First-principles data

Crystal  Symmetry  Method  Result
Ga2 Mg3 Zn9  Immm  DFT-r2SCAN  width of hyperbolic range 0.00 eV; mean interband ε2 from 800 to 2500 nm 77
Hf1 In1 Rh1  Cmcm  DFT-r2SCAN  reflectance (450 nm) 46 %; reflectance (550 nm) 52 %; reflectance (633 nm) 55 %; reflectance (650 nm) 55 %